DFT results

r2SCAN predicts that yttrium cyanamide (Y₂(CN₂)₃) (C2/m, No. 12) has a shear modulus μ of 46 GPa and a Young's modulus of elasticity of 122 GPa.
r2SCAN predicts that Cu2AgSn (Pmmn) has a shear modulus μ of 33.7 GPa and a Young's modulus of elasticity of 91.7 GPa.